Relaxed structures from a DFT study of atomic Cl adsorbed on Si-terminated NbSi2(10-12) precovered with 13.7 O per nm²

They can include metastable forms and reference structures, such as a clean host or a free molecule. Learned potentials proposed many of the starting structures, and made any amorphous part.

A slab (Nb27O21Si60), relaxed in rev-vdW-DF2 with the first 45 atoms held:
108
Lattice="14.3393 0 0 -4.658 10.7008 0 0 0 22.5" pbc="T T F"
Si 10.837 1.617 6
Si 6.56 2.243 6.037
Si -0.275 5.184 6
Si 9.787 5.81 6.037
Si 2.952 8.751 6
Si -1.325 9.377 6.037
Si 13.782 0.504 6.487
Si 2.67 4.071 6.487
Si 5.897 7.638 6.487
Nb 8.364 0.541 6.881
Si 4.105 1.081 6.863
Nb 11.592 4.108 6.881
Si 7.332 4.648 6.863
Nb 0.479 7.674 6.881
Si 10.559 8.215 6.863
Nb 0.284 2.986 7.313
Nb 3.511 6.553 7.313
Nb 6.738 10.12 7.313
Nb 1.702 0.082 7.744
Nb 4.929 3.648 7.744
Nb 8.156 7.215 7.744
Si 9.119 3.031 7.763
Si -1.993 6.598 7.763
Si 1.234 10.165 7.763
Si 12.238 1.901 8.138
Si 1.126 5.468 8.138
Si 4.353 9.035 8.138
Si 6.803 2.023 8.588
Si 2.526 2.649 8.626
Si 10.03 5.59 8.588
Si 5.753 6.216 8.626
Si -1.082 9.157 8.588
Si 8.981 9.783 8.626
Si 9.748 0.911 9.076
Si -1.364 4.478 9.076
Si 1.863 8.045 9.076
Nb 4.331 0.947 9.47
Si 0.071 1.487 9.451
Nb 7.558 4.514 9.47
Si 3.298 5.054 9.451
Nb 10.785 8.081 9.47
Si 6.525 8.621 9.451
Nb 10.589 3.393 9.901
Nb -0.523 6.96 9.901
Nb 2.704 10.526 9.901
Nb 11.973 0.481 10.307
Si 5.054 3.438 10.313
Nb 0.862 4.048 10.307
Si 8.281 7.004 10.314
Nb 4.089 7.615 10.307
Si -2.831 10.571 10.314
Si 8.22 2.324 10.687
Si 11.447 5.891 10.687
Si 0.335 9.457 10.687
Si 12.821 2.952 11.224
Si 1.708 6.519 11.224
Si 4.936 10.086 11.224
Si 2.739 2.476 11.281
Si 5.966 6.043 11.281
Si 9.193 9.61 11.281
Si 5.728 1.206 11.655
Si 8.955 4.774 11.654
Si -2.157 8.34 11.654
Nb 0.339 1.299 12.033
Si 10.31 1.844 11.97
Nb 3.567 4.867 12.033
Si -0.803 5.41 11.97
Nb 6.794 8.433 12.033
Si 2.425 8.978 11.97
Nb 3.326 0.178 12.379
Nb 6.553 3.746 12.379
Nb 9.78 7.312 12.379
Nb 7.98 0.949 12.88
Nb 11.207 4.516 12.88
Nb 0.095 8.083 12.88
O 1.553 0.126 13.456
O 4.78 3.694 13.456
O 8.007 7.26 13.456
O 0.369 2.934 13.765
O 3.597 6.501 13.765
O 6.824 10.068 13.765
Si 12.865 0.361 13.894
Si 13.02 3.01 13.864
Si 1.752 3.928 13.894
Si 1.908 6.578 13.865
Si 4.98 7.495 13.894
Si 5.135 10.144 13.865
Si 3.922 2.359 14.008
O 7.698 2.691 14.022
Si 7.15 5.924 14.008
O 10.924 6.257 14.022
Si -3.963 9.491 14.008
O -0.187 9.824 14.021
Si 5.527 0.352 14.179
Si 8.753 3.918 14.182
Si -2.36 7.485 14.181
O 7.048 0.022 14.503
O 10.275 3.59 14.503
O -0.838 7.157 14.502
O 12.503 1.72 14.779
O 1.391 5.287 14.779
O 4.618 8.854 14.779
O 2.666 2.948 14.87
O 5.892 6.514 14.87
O 9.12 10.081 14.871
O 4.939 1.582 15.071
O 8.166 5.149 15.074
O -2.945 8.717 15.073

A slab (Nb27O21Si60), relaxed in rev-vdW-DF2 with the first 45 atoms held:
108
Lattice="14.3393 0 0 -4.658 10.7008 0 0 0 22.5" pbc="T T F"
Si 10.837 1.617 6
Si 6.56 2.243 6.037
Si -0.275 5.184 6
Si 9.787 5.81 6.037
Si 2.952 8.751 6
Si -1.325 9.377 6.037
Si 13.782 0.504 6.487
Si 2.67 4.071 6.487
Si 5.897 7.638 6.487
Nb 8.364 0.541 6.881
Si 4.105 1.081 6.863
Nb 11.592 4.108 6.881
Si 7.332 4.648 6.863
Nb 0.479 7.674 6.881
Si 10.559 8.215 6.863
Nb 0.284 2.986 7.313
Nb 3.511 6.553 7.313
Nb 6.738 10.12 7.313
Nb 1.702 0.082 7.744
Nb 4.929 3.648 7.744
Nb 8.156 7.215 7.744
Si 9.119 3.031 7.763
Si -1.993 6.598 7.763
Si 1.234 10.165 7.763
Si 12.238 1.901 8.138
Si 1.126 5.468 8.138
Si 4.353 9.035 8.138
Si 6.803 2.023 8.588
Si 2.526 2.649 8.626
Si 10.03 5.59 8.588
Si 5.753 6.216 8.626
Si -1.082 9.157 8.588
Si 8.981 9.783 8.626
Si 9.748 0.911 9.076
Si -1.364 4.478 9.076
Si 1.863 8.045 9.076
Nb 4.331 0.947 9.47
Si 0.071 1.487 9.451
Nb 7.558 4.514 9.47
Si 3.298 5.054 9.451
Nb 10.785 8.081 9.47
Si 6.525 8.621 9.451
Nb 10.589 3.393 9.901
Nb -0.523 6.96 9.901
Nb 2.704 10.526 9.901
Si 5.067 3.449 10.311
Nb 0.859 4.045 10.319
Nb 4.082 7.618 10.302
Si -2.804 10.594 10.3
Nb 11.996 0.472 10.354
Si 8.318 7.031 10.361
Si 8.22 2.3 10.671
Si 11.456 5.892 10.666
Si 0.363 9.432 10.713
Si 1.709 6.553 11.2
Si 9.281 9.572 11.217
Si 4.933 10.106 11.214
Si 2.758 2.485 11.263
Si 12.837 3.02 11.264
Si 5.945 6.055 11.277
Si -2.1 8.434 11.513
Si 8.898 4.888 11.586
Si 5.723 1.209 11.666
Nb 0.402 1.384 12.027
Nb 3.537 4.888 12.019
Si -0.838 5.477 12.013
Si 2.409 9.025 12.042
Si 10.354 1.885 12.1
Nb 6.78 8.457 12.074
Nb 3.363 0.171 12.377
Nb 6.572 3.74 12.381
Nb 11.078 4.446 12.695
Nb 9.933 7.304 12.66
Nb 7.942 0.906 12.876
Nb -0.044 8.037 12.975
O 4.768 3.724 13.441
O 7.996 7.173 13.371
O 1.67 0.262 13.541
Si -4.225 9.873 13.52
Si 12.016 0.83 13.592
O 13.604 0.327 13.736
O 3.623 6.437 13.739
Si 1.93 6.532 13.727
O 0.207 3.049 13.793
Si 4.918 9.906 13.816
O 7.844 2.746 13.925
Si 1.656 3.95 13.871
Si 5.014 7.383 13.948
Si 3.882 2.402 13.951
Si 7.226 5.794 13.998
O 11.136 6.177 13.977
O -0.204 9.864 14.032
O 6.604 10.089 14.023
Si 5.505 0.388 14.244
Si -1.427 3.394 14.204
Si 9.06 3.851 14.195
Si -1.579 6.048 14.337
O 10.148 8.528 14.353
O 7.025 0.166 14.626
O 12.214 2 14.785
O 2.585 2.941 14.789
O 1.397 5.335 14.76
O -0.874 7.421 14.764
O 5.976 6.413 14.874
O 4.496 8.679 14.853
O 8.333 5.093 15.024
O 4.84 1.627 15.065
O -1.323 4.695 15.266

A slab (Nb27O21Si60), relaxed in rev-vdW-DF2 with the first 45 atoms held:
108
Lattice="14.3393 0 0 -4.658 10.7008 0 0 0 22.5" pbc="T T F"
Si 10.837 1.617 6
Si 6.56 2.243 6.037
Si -0.275 5.184 6
Si 9.787 5.81 6.037
Si 2.952 8.751 6
Si -1.325 9.377 6.037
Si 13.782 0.504 6.487
Si 2.67 4.071 6.487
Si 5.897 7.638 6.487
Nb 8.364 0.541 6.881
Si 4.105 1.081 6.863
Nb 11.592 4.108 6.881
Si 7.332 4.648 6.863
Nb 0.479 7.674 6.881
Si 10.559 8.215 6.863
Nb 0.284 2.986 7.313
Nb 3.511 6.553 7.313
Nb 6.738 10.12 7.313
Nb 1.702 0.082 7.744
Nb 4.929 3.648 7.744
Nb 8.156 7.215 7.744
Si 9.119 3.031 7.763
Si -1.993 6.598 7.763
Si 1.234 10.165 7.763
Si 12.238 1.901 8.138
Si 1.126 5.468 8.138
Si 4.353 9.035 8.138
Si 6.803 2.023 8.588
Si 2.526 2.649 8.626
Si 10.03 5.59 8.588
Si 5.753 6.216 8.626
Si -1.082 9.157 8.588
Si 8.981 9.783 8.626
Si 9.748 0.911 9.076
Si -1.364 4.478 9.076
Si 1.863 8.045 9.076
Nb 4.331 0.947 9.47
Si 0.071 1.487 9.451
Nb 7.558 4.514 9.47
Si 3.298 5.054 9.451
Nb 10.785 8.081 9.47
Si 6.525 8.621 9.451
Nb 10.589 3.393 9.901
Nb -0.523 6.96 9.901
Nb 2.704 10.526 9.901
Si 5.062 3.446 10.309
Nb 0.855 4.04 10.312
Nb 4.086 7.617 10.304
Si -2.794 10.584 10.301
Nb 11.997 0.492 10.436
Si 8.311 7.022 10.363
Si 8.214 2.297 10.67
Si 11.454 5.87 10.67
Si 0.369 9.429 10.706
Si 1.708 6.551 11.217
Si 9.291 9.563 11.205
Si 4.907 10.089 11.212
Si 2.766 2.48 11.261
Si 12.874 3.033 11.314
Si 5.943 6.043 11.268
Si -2.115 8.434 11.529
Si 8.896 4.883 11.597
Si 5.732 1.211 11.657
Nb 0.43 1.343 12.025
Nb 3.542 4.873 12.03
Si -0.812 5.494 11.961
Si 2.414 9.037 12.048
Si 10.236 1.958 12.078
Nb 6.764 8.448 12.074
Nb 3.397 0.162 12.376
Nb 6.571 3.747 12.371
Nb 9.899 7.31 12.629
Nb 11.056 4.437 12.737
Nb 7.933 0.892 12.878
Nb -0.037 8.041 12.959
Si 12.093 0.643 13.308
O 4.791 3.708 13.448
O 7.963 7.2 13.391
O 1.714 0.229 13.538
Si -4.157 9.814 13.517
O 13.661 0.242 13.755
O 0.364 2.928 13.796
O 3.593 6.425 13.762
Si 1.899 6.542 13.775
Si 4.909 9.918 13.824
O 7.784 2.73 13.948
Si -1.279 3.146 13.873
Si 1.758 3.937 13.889
O 11.07 6.2 13.928
Si 4.985 7.375 13.945
O 6.615 10.007 13.924
Si 3.928 2.38 13.986
Si 7.201 5.816 13.998
O -0.17 9.845 14.042
Si 8.979 3.864 14.15
Si -1.615 6.07 14.154
Si 5.542 0.359 14.284
O 10.14 8.483 14.363
O 12.147 1.917 14.457
O 7.061 0.141 14.663
O -1.587 4.507 14.792
O 1.348 5.298 14.754
O -0.892 7.347 14.771
O 4.496 8.682 14.85
O 2.668 2.959 14.858
O 5.941 6.406 14.877
O 8.294 5.099 15.025
O 4.887 1.605 15.097

A slab (Nb27O21Si60), relaxed in rev-vdW-DF2 with the first 45 atoms held:
108
Lattice="14.3393 0 0 -4.658 10.7008 0 0 0 22.5" pbc="T T F"
Si 10.837 1.617 6
Si 6.56 2.243 6.037
Si -0.275 5.184 6
Si 9.787 5.81 6.037
Si 2.952 8.751 6
Si -1.325 9.377 6.037
Si 13.782 0.504 6.487
Si 2.67 4.071 6.487
Si 5.897 7.638 6.487
Nb 8.364 0.541 6.881
Si 4.105 1.081 6.863
Nb 11.592 4.108 6.881
Si 7.332 4.648 6.863
Nb 0.479 7.674 6.881
Si 10.559 8.215 6.863
Nb 0.284 2.986 7.313
Nb 3.511 6.553 7.313
Nb 6.738 10.12 7.313
Nb 1.702 0.082 7.744
Nb 4.929 3.648 7.744
Nb 8.156 7.215 7.744
Si 9.119 3.031 7.763
Si -1.993 6.598 7.763
Si 1.234 10.165 7.763
Si 12.238 1.901 8.138
Si 1.126 5.468 8.138
Si 4.353 9.035 8.138
Si 6.803 2.023 8.588
Si 2.526 2.649 8.626
Si 10.03 5.59 8.588
Si 5.753 6.216 8.626
Si -1.082 9.157 8.588
Si 8.981 9.783 8.626
Si 9.748 0.911 9.076
Si -1.364 4.478 9.076
Si 1.863 8.045 9.076
Nb 4.331 0.947 9.47
Si 0.071 1.487 9.451
Nb 7.558 4.514 9.47
Si 3.298 5.054 9.451
Nb 10.785 8.081 9.47
Si 6.525 8.621 9.451
Nb 10.589 3.393 9.901
Nb -0.523 6.96 9.901
Nb 2.704 10.526 9.901
Nb 11.992 0.43 10.316
Si 5.054 3.444 10.3
Nb 0.859 4.042 10.309
Nb 4.087 7.651 10.345
Si -2.812 10.579 10.292
Si 8.327 7.03 10.36
Si 8.222 2.313 10.684
Si 11.467 5.893 10.682
Si 0.364 9.433 10.701
Si 5.958 6.065 11.238
Si 1.696 6.538 11.208
Si 9.288 9.56 11.198
Si 2.763 2.476 11.262
Si 12.84 2.988 11.276
Si 4.895 10.14 11.4
Si 5.74 1.235 11.544
Si -2.115 8.443 11.537
Si 8.93 4.888 11.611
Nb 0.408 1.37 12.016
Si 10.483 1.785 12.03
Nb 3.538 4.86 12.033
Si -0.825 5.454 12.004
Nb 6.779 8.456 12.036
Si 2.372 9.192 12.165
Nb 3.368 0.163 12.355
Nb 6.578 3.789 12.35
Nb 9.957 7.282 12.64
Nb 11.079 4.419 12.775
Nb 7.902 1.044 12.923
Nb -0.012 8.062 12.989
O 7.973 7.274 13.379
O 1.659 0.251 13.527
O 4.847 3.736 13.489
Si -4.231 9.857 13.499
O 13.569 0.291 13.684
Si 12.009 0.881 13.704
O 3.587 6.43 13.69
Si 1.898 6.504 13.744
Si 3.92 2.389 13.77
O 0.334 3.021 13.799
Si 4.934 7.432 13.842
Si 1.788 3.907 13.926
O 11.209 6.209 13.949
Si 5.493 0.544 13.98
O 7.593 2.827 14.03
Si 7.14 5.941 13.957
O -0.178 9.907 13.974
Si 4.882 10.045 14.079
Si -1.284 3.393 14.188
Si 8.723 3.974 14.242
O 6.55 10.186 14.167
Si -1.513 6.096 14.309
O 10.141 8.517 14.338
O 10.248 3.659 14.514
O 8.836 0.647 14.7
O 12.368 2.042 14.845
O 2.729 2.838 14.814
O 1.477 5.283 14.808
O 5.876 6.499 14.825
O -0.837 7.467 14.786
O 4.394 8.67 14.807
O 8.165 5.248 15.077
O -1.247 4.722 15.201

A slab (ClNb27O21Si60), relaxed in rev-vdW-DF2 with the first 45 atoms held:
109
Lattice="14.3393 0 0 -4.658 10.7008 0 0 0 25" pbc="T T F"
Si 10.837 1.617 6
Si 6.56 2.243 6.037
Si -0.275 5.184 6
Si 9.787 5.81 6.037
Si 2.952 8.751 6
Si -1.325 9.377 6.037
Si 13.782 0.504 6.487
Si 2.67 4.071 6.487
Si 5.897 7.638 6.487
Nb 8.364 0.541 6.881
Si 4.105 1.081 6.863
Nb 11.592 4.108 6.881
Si 7.332 4.648 6.863
Nb 0.479 7.674 6.881
Si 10.559 8.215 6.863
Nb 0.284 2.986 7.313
Nb 3.511 6.553 7.313
Nb 6.738 10.12 7.313
Nb 1.702 0.082 7.744
Nb 4.929 3.648 7.744
Nb 8.156 7.215 7.744
Si 9.119 3.031 7.763
Si -1.993 6.598 7.763
Si 1.234 10.165 7.763
Si 12.238 1.901 8.138
Si 1.126 5.468 8.138
Si 4.353 9.035 8.138
Si 6.803 2.023 8.588
Si 2.526 2.649 8.626
Si 10.03 5.59 8.588
Si 5.753 6.216 8.626
Si -1.082 9.157 8.588
Si 8.981 9.783 8.626
Si 9.748 0.911 9.076
Si -1.364 4.478 9.076
Si 1.863 8.045 9.076
Nb 4.331 0.947 9.47
Si 0.071 1.487 9.451
Nb 7.558 4.514 9.47
Si 3.298 5.054 9.451
Nb 10.785 8.081 9.47
Si 6.525 8.621 9.451
Nb 10.589 3.393 9.901
Nb -0.523 6.96 9.901
Nb 2.704 10.526 9.901
Nb 11.972 0.505 10.338
Si 5.051 3.442 10.312
Nb 0.864 4.018 10.321
Si 8.278 7.003 10.309
Nb 4.087 7.61 10.3
Si -2.813 10.571 10.322
Si 8.248 2.319 10.706
Si 11.479 5.864 10.708
Si 0.341 9.443 10.686
Si 1.719 6.519 11.246
Si 4.929 10.091 11.199
Si 2.768 2.45 11.274
Si 5.952 6.039 11.292
Si 9.186 9.611 11.26
Si 12.806 2.988 11.36
Si 5.763 1.307 11.539
Si 8.948 4.805 11.584
Si -2.149 8.34 11.675
Nb 0.343 1.3 12.017
Si -0.644 5.493 11.961
Nb 6.773 8.43 12.03
Si 2.426 8.951 11.973
Si 10.281 2.016 12.135
Nb 3.572 4.84 12.051
Nb 3.374 0.167 12.434
Nb 6.559 3.751 12.386
Nb 9.79 7.33 12.371
Nb 7.871 0.918 12.943
Nb 11.186 4.547 12.935
Nb 0.09 8.088 12.911
O 1.572 0.12 13.424
O 8.02 7.27 13.444
O 4.813 3.656 13.5
Si 12.817 0.286 13.838
O 0.367 2.919 13.818
O 3.611 6.452 13.779
Si 5.076 10.025 13.754
O 6.773 10.019 13.752
Si 13.042 2.903 13.929
Si 1.778 3.886 13.925
Si 1.915 6.57 13.924
Si 4.997 7.436 13.913
O -0.079 9.943 13.949
O 7.761 2.725 13.983
Si 8.908 3.927 13.988
Si 7.217 5.907 14.008
O 10.855 6.331 14.04
Si -3.955 9.481 13.959
Si 4.021 2.274 14.061
Si -2.352 7.481 14.264
O 7.02 0.114 14.528
O 12.372 4.231 14.55
O -0.825 7.228 14.597
O 12.454 1.613 14.761
O 2.702 2.878 14.846
O 1.436 5.252 14.813
O 4.586 8.799 14.776
O 9.102 10.034 14.803
O 5.947 6.473 14.877
O 8.289 5.106 14.989
Si 5.509 0.025 15.092
O -2.958 8.756 15.074
O 4.91 1.536 15.242
Cl 0.766 9.698 16.83

A slab (ClNb27O21Si60), relaxed in rev-vdW-DF2 with the first 45 atoms held:
109
Lattice="14.3393 0 0 -4.658 10.7008 0 0 0 25" pbc="T T F"
Si 10.837 1.617 6
Si 6.56 2.243 6.037
Si -0.275 5.184 6
Si 9.787 5.81 6.037
Si 2.952 8.751 6
Si -1.325 9.377 6.037
Si 13.782 0.504 6.487
Si 2.67 4.071 6.487
Si 5.897 7.638 6.487
Nb 8.364 0.541 6.881
Si 4.105 1.081 6.863
Nb 11.592 4.108 6.881
Si 7.332 4.648 6.863
Nb 0.479 7.674 6.881
Si 10.559 8.215 6.863
Nb 0.284 2.986 7.313
Nb 3.511 6.553 7.313
Nb 6.738 10.12 7.313
Nb 1.702 0.082 7.744
Nb 4.929 3.648 7.744
Nb 8.156 7.215 7.744
Si 9.119 3.031 7.763
Si -1.993 6.598 7.763
Si 1.234 10.165 7.763
Si 12.238 1.901 8.138
Si 1.126 5.468 8.138
Si 4.353 9.035 8.138
Si 6.803 2.023 8.588
Si 2.526 2.649 8.626
Si 10.03 5.59 8.588
Si 5.753 6.216 8.626
Si -1.082 9.157 8.588
Si 8.981 9.783 8.626
Si 9.748 0.911 9.076
Si -1.364 4.478 9.076
Si 1.863 8.045 9.076
Nb 4.331 0.947 9.47
Si 0.071 1.487 9.451
Nb 7.558 4.514 9.47
Si 3.298 5.054 9.451
Nb 10.785 8.081 9.47
Si 6.525 8.621 9.451
Nb 10.589 3.393 9.901
Nb -0.523 6.96 9.901
Nb 2.704 10.526 9.901
Si 5.053 3.453 10.306
Nb 0.863 4.021 10.335
Si 8.255 6.992 10.303
Nb 4.086 7.617 10.299
Si -2.779 10.578 10.305
Nb 11.987 0.532 10.482
Si 8.232 2.316 10.701
Si 11.491 5.874 10.697
Si 0.373 9.415 10.682
Si 2.768 2.438 11.241
Si 1.728 6.555 11.248
Si 9.24 9.593 11.152
Si 4.914 10.098 11.173
Si 5.929 6.034 11.287
Si 12.838 3.081 11.371
Si 5.795 1.317 11.514
Si 8.944 4.821 11.574
Si -2.144 8.361 11.656
Nb 0.405 1.314 12.012
Nb 3.533 4.825 12.047
Si -0.605 5.537 12.006
Si 2.437 8.994 12.033
Si 10.249 2.021 12.146
Nb 6.729 8.419 12.057
Nb 9.783 7.338 12.321
Nb 3.487 0.157 12.402
Nb 6.544 3.759 12.385
Nb 7.866 0.891 12.948
Nb 11.165 4.652 12.94
Nb 0.046 8.085 12.935
O 1.699 0.188 13.339
Si 12.193 0.425 13.28
O 4.792 3.646 13.481
O 8.015 7.309 13.456
Si -4.04 9.626 13.622
Si 4.856 9.794 13.7
O 3.56 6.341 13.791
O 0.292 2.869 13.875
Si 12.97 3.01 13.895
Si 1.714 3.845 13.923
Si 8.881 3.904 13.914
Si 1.852 6.53 13.945
Si 4.936 7.311 13.948
O 6.553 9.905 13.884
O -0.014 9.982 13.936
O 9.037 10.648 13.869
O 7.723 2.718 13.986
Si 7.25 5.916 13.989
Si 4.005 2.261 14.05
O 10.792 6.397 14.058
Si -2.53 7.644 14.297
O 12.146 1.685 14.389
O 7.053 0.19 14.617
O 12.343 4.315 14.591
O -1.004 7.496 14.672
O 2.665 2.846 14.818
O 1.365 5.204 14.82
O 4.427 8.635 14.817
O 8.325 5.096 14.947
O 5.951 6.394 14.876
O -3.351 8.907 14.966
Si 5.529 0.066 15.12
O 4.883 1.559 15.26
Cl 0.735 9.724 16.848

A slab (ClNb27O21Si60), relaxed in rev-vdW-DF2 with the first 45 atoms held:
109
Lattice="14.3393 0 0 -4.658 10.7008 0 0 0 25" pbc="T T F"
Si 10.837 1.617 6
Si 6.56 2.243 6.037
Si -0.275 5.184 6
Si 9.787 5.81 6.037
Si 2.952 8.751 6
Si -1.325 9.377 6.037
Si 13.782 0.504 6.487
Si 2.67 4.071 6.487
Si 5.897 7.638 6.487
Nb 8.364 0.541 6.881
Si 4.105 1.081 6.863
Nb 11.592 4.108 6.881
Si 7.332 4.648 6.863
Nb 0.479 7.674 6.881
Si 10.559 8.215 6.863
Nb 0.284 2.986 7.313
Nb 3.511 6.553 7.313
Nb 6.738 10.12 7.313
Nb 1.702 0.082 7.744
Nb 4.929 3.648 7.744
Nb 8.156 7.215 7.744
Si 9.119 3.031 7.763
Si -1.993 6.598 7.763
Si 1.234 10.165 7.763
Si 12.238 1.901 8.138
Si 1.126 5.468 8.138
Si 4.353 9.035 8.138
Si 6.803 2.023 8.588
Si 2.526 2.649 8.626
Si 10.03 5.59 8.588
Si 5.753 6.216 8.626
Si -1.082 9.157 8.588
Si 8.981 9.783 8.626
Si 9.748 0.911 9.076
Si -1.364 4.478 9.076
Si 1.863 8.045 9.076
Nb 4.331 0.947 9.47
Si 0.071 1.487 9.451
Nb 7.558 4.514 9.47
Si 3.298 5.054 9.451
Nb 10.785 8.081 9.47
Si 6.525 8.621 9.451
Nb 10.589 3.393 9.901
Nb -0.523 6.96 9.901
Nb 2.704 10.526 9.901
Nb 11.968 0.493 10.324
Si 5.088 3.438 10.298
Si 8.276 7.013 10.301
Nb 4.087 7.61 10.311
Si -2.846 10.545 10.315
Nb 0.89 4.042 10.476
Si 8.254 2.287 10.693
Si 11.38 5.888 10.694
Si 0.384 9.463 10.666
Si 2.819 2.428 11.167
Si 5.956 6.028 11.249
Si 4.929 10.101 11.216
Si 1.743 6.635 11.28
Si 9.173 9.607 11.26
Si 12.741 2.906 11.371
Si 5.735 1.288 11.57
Si 8.961 4.813 11.575
Si -2.134 8.365 11.629
Si -0.862 5.371 11.898
Nb 3.632 4.856 12.042
Nb 6.744 8.411 12.028
Si 2.505 9.044 12.016
Nb 0.319 1.265 12.052
Si 10.266 2.008 12.127
Nb 3.342 0.185 12.341
Nb 6.65 3.739 12.35
Nb 9.774 7.34 12.378
Nb 11.148 4.51 12.921
Nb 0.128 8.31 12.925
Nb 7.84 0.927 12.956
Si 1.135 3.992 13.302
O 4.933 3.766 13.434
O 7.994 7.238 13.415
O 1.576 0.185 13.489
Si 3.927 2.441 13.685
O 3.559 6.417 13.818
O 6.755 9.913 13.762
Si 5.041 10.025 13.802
Si 12.798 0.169 13.877
O 0.138 2.782 13.932
O 2.612 3.455 13.864
Si 1.883 6.725 13.911
Si 4.955 7.41 13.91
O 7.779 2.788 13.956
Si 12.805 2.791 14.024
Si 7.195 5.876 14.007
Si -2.46 7.438 14.044
Si -3.898 9.51 13.992
O -0.161 10.024 13.981
O 10.723 6.287 14.054
O -0.917 7.022 14.145
Si 8.955 3.937 14.176
O 1.117 5.317 14.31
O 6.809 0.432 14.597
O 12.201 4.127 14.655
O 12.306 1.451 14.809
O 4.544 8.767 14.783
O 5.915 6.451 14.857
O 9.126 9.964 14.853
O -2.846 8.709 15.006
Si 5.288 0.298 15.094
O 4.457 1.724 15.08
O 8.233 5.133 15.068
Cl 0.49 10.149 16.924

A slab (Nb27O21Si60), relaxed in rev-vdW-DF2 with the first 45 atoms held:
108
Lattice="14.3393 0 0 -4.658 10.7008 0 0 0 25" pbc="T T F"
Si 10.837 1.617 6
Si 6.56 2.243 6.037
Si -0.275 5.184 6
Si 9.787 5.81 6.037
Si 2.952 8.751 6
Si -1.325 9.377 6.037
Si 13.782 0.504 6.487
Si 2.67 4.071 6.487
Si 5.897 7.638 6.487
Nb 8.364 0.541 6.881
Si 4.105 1.081 6.863
Nb 11.592 4.108 6.881
Si 7.332 4.648 6.863
Nb 0.479 7.674 6.881
Si 10.559 8.215 6.863
Nb 0.284 2.986 7.313
Nb 3.511 6.553 7.313
Nb 6.738 10.12 7.313
Nb 1.702 0.082 7.744
Nb 4.929 3.648 7.744
Nb 8.156 7.215 7.744
Si 9.119 3.031 7.763
Si -1.993 6.598 7.763
Si 1.234 10.165 7.763
Si 12.238 1.901 8.138
Si 1.126 5.468 8.138
Si 4.353 9.035 8.138
Si 6.803 2.023 8.588
Si 2.526 2.649 8.626
Si 10.03 5.59 8.588
Si 5.753 6.216 8.626
Si -1.082 9.157 8.588
Si 8.981 9.783 8.626
Si 9.748 0.911 9.076
Si -1.364 4.478 9.076
Si 1.863 8.045 9.076
Nb 4.331 0.947 9.47
Si 0.071 1.487 9.451
Nb 7.558 4.514 9.47
Si 3.298 5.054 9.451
Nb 10.785 8.081 9.47
Si 6.525 8.621 9.451
Nb 10.589 3.393 9.901
Nb -0.523 6.96 9.901
Nb 2.704 10.526 9.901
Si 5.059 3.449 10.31
Nb 0.861 4.027 10.339
Si 8.262 6.99 10.298
Nb 4.089 7.621 10.309
Si -2.796 10.566 10.296
Nb 11.994 0.524 10.477
Si 8.238 2.307 10.69
Si 11.485 5.877 10.695
Si 0.376 9.422 10.694
Si 2.762 2.454 11.239
Si 1.716 6.572 11.243
Si 9.247 9.59 11.159
Si 4.902 10.094 11.215
Si 5.934 6.025 11.271
Si 12.838 3.077 11.366
Si 5.767 1.233 11.637
Si 8.949 4.819 11.571
Si -2.159 8.359 11.646
Nb 0.406 1.307 12.02
Nb 3.519 4.854 12.025
Si -0.629 5.535 12.001
Si 10.281 2.034 12.128
Nb 6.743 8.401 12.053
Si 2.431 9.044 12.05
Nb 3.427 0.164 12.338
Nb 9.758 7.337 12.331
Nb 6.569 3.752 12.37
Nb 7.966 0.896 12.894
Nb 11.165 4.651 12.935
Nb 0.034 8.067 12.919
Si 12.193 0.407 13.261
O 1.69 0.226 13.393
O 4.765 3.696 13.433
O 8.002 7.267 13.453
Si -4.026 9.644 13.629
O 3.548 6.369 13.779
O 0.247 2.876 13.88
Si 12.925 2.996 13.906
Si 1.64 3.886 13.899
Si 8.902 3.918 13.949
Si 1.846 6.557 13.932
Si 4.944 7.323 13.928
Si 4.881 9.912 13.879
O 6.587 9.858 13.877
O 9.038 10.656 13.86
Si 3.904 2.36 13.961
O 7.779 2.709 13.968
Si 7.224 5.874 14.004
O -0.129 9.892 14.005
O 10.764 6.389 14.059
Si 5.566 0.4 14.302
Si -2.55 7.628 14.296
O 12.119 1.656 14.385
O 12.304 4.297 14.612
O 7.078 0.158 14.685
O -1.025 7.458 14.655
O 2.61 2.904 14.803
O 1.329 5.239 14.807
O 4.457 8.633 14.837
O 5.93 6.389 14.876
O 8.317 5.09 14.98
O -3.366 8.893 14.967
O 4.884 1.637 15.099
